{"formula": "potassium sodium scandium chloride (K₂NaScCl₆)", "sg": "#14", "xc": "r²SCAN+rVV10", "energy spacing of the two uppermost valence bands [eV]": 0.00}
{"formula": "strontium bismuth aluminum sulfide (SrBiAlS₄)", "sg": "#11", "xc": "r²SCAN+rVV10", "energy spacing of the two uppermost valence bands [eV]": 0.16}
{"formula": "dysprosium arsenate", "sg": "#141", "xc": "r2SCAN meta-GGA", "energy spacing of the two uppermost valence bands [eV]": 0.01}
{"formula": "C₃₀H₃₉N₃O₇", "sg": "#1", "xc": "r²SCAN+rVV10", "energy spacing of the two uppermost valence bands [eV]": 0.16}
{"formula": "La(CN2)F", "sg": "P21/m", "xc": "r2SCAN meta-GGA", "energy spacing of the two uppermost valence bands [eV]": 0.10}
{"formula": "Ba2MgGe2O7", "sg": "P-421m", "xc": "r2SCAN meta-GGA", "energy spacing of the two uppermost valence bands [eV]": 0.00}
{"formula": "KNaSe3", "sg": "Cmc21", "xc": "r²SCAN+rVV10", "energy spacing of the two uppermost valence bands [eV]": 0.11}
{"formula": "Lu2SeS2", "sg": "Immm", "xc": "r²SCAN+rVV10", "energy spacing of the two uppermost valence bands [eV]": 0.05}
{"formula": "Ba₄Au₂AsP", "sg": "#10", "xc": "r²SCAN+rVV10", "energy spacing of the two uppermost valence bands [eV]": 0.00}
{"formula": "strontium calcium tungsten oxide (Sr₂CaWO₆)", "sg": "#59", "xc": "r2SCAN meta-GGA", "energy spacing of the two uppermost valence bands [eV]": 0.00}
{"formula": "sodium barium silicide (Na₂BaSi₄)", "sg": "#46", "xc": "r2SCAN meta-GGA", "energy spacing of the two uppermost valence bands [eV]": 0.18}
{"formula": "rubidium copper gold sulfide (Rb₂CuAuS₂)", "sg": "#12", "xc": "r²SCAN+rVV10", "energy spacing of the two uppermost valence bands [eV]": 0.33}
{"formula": "silver magnesium tin sulfide (Ag₂MgSnS₄)", "sg": "#111", "xc": "r2SCAN meta-GGA", "energy spacing of the two uppermost valence bands [eV]": 0.00}
{"formula": "Ba2MgSbAs", "sg": "Cmc21", "xc": "r²SCAN+rVV10", "energy spacing of the two uppermost valence bands [eV]": 0.03}
{"formula": "Rb2Mg(SeO3)2", "sg": "R-3m", "xc": "r2SCAN meta-GGA", "energy spacing of the two uppermost valence bands [eV]": 0.06}
{"formula": "CaBiTi(PO₄)₃", "sg": "#161", "xc": "r2SCAN meta-GGA", "energy spacing of the two uppermost valence bands [eV]": 0.54}